crystal; symmetry; theory; width of the fully spin-polarized energy window below the VBM [eV]; E_CBM(opposite spin) − E_CBM [eV]
GdTl3I6; C2, #5; r2SCAN+rVV10; 0.05; 0.78
Cs3MoCl6; P-31c; r2SCAN+U+rVV10; 0.88; 0.45
GdPbF5; C2/c, #15; r²SCAN; 0.07; 0.06
AcCr3B4O12; R32, #155; r2SCAN+U; 0.20; 0.20
chlorothionite K2CuSO4Cl2; -; r2SCAN+U; 0.20; 3.44
KCdBe2F8; C2/m; r²SCAN; 0.01; 5.21
EuFr2Br4; I4/mmm, #139; r2SCAN+rVV10; 3.78; 0.05
VMnK2F6; Fm-3m, #225; r2SCAN+U; 2.08; 0.14
C14H20CoSi2; P21; r2SCAN+rVV10; 1.41; 0.54
MnErO3; P6_3cm, #185; r2SCAN+U; 0.48; 0.61
Pu3PdCs2O12; R-3, #148; r2SCAN+U; 0.31; 0.56
KAgGaF6; C2; r²SCAN; 0.33; 3.81
NiSb2F8·6H2O; P2_1/c, #14; r2SCAN+U+rVV10; 0.13; 0.34
CeCsS2; R-3m, #166; r2SCAN+rVV10; 2.07; 0.12
Rb4N2Br3; C2/c, #15; r2SCAN+rVV10; 3.67; 0.07
AmRbFr2Cl6; Fm-3m, #225; r2SCAN+rVV10; 1.86; 2.55
TiZr2NaF11; C2/m, #12; r2SCAN+U; 5.86; 0.05
CrSr2F8; C2/m, #12; r2SCAN+U; 0.66; 1.64
Rb2O2F2; P2_1/c, #14; r²SCAN; 0.00; 4.29
EuVO8Se2; P-1, #2; r²SCAN; 0.17; 2.31
Cr4Na3F12; R-3, #148; r2SCAN+U; 5.34; 1.42
CoSiF6·6H2O; P-1; r2SCAN+U+rVV10; 0.50; 0.73
Sc2CeCs3S6; C2/m, #12; r2SCAN+rVV10; 1.93; 0.04
Zn2NpO10P2; C2/m, #12; r2SCAN+U; 0.02; 0.33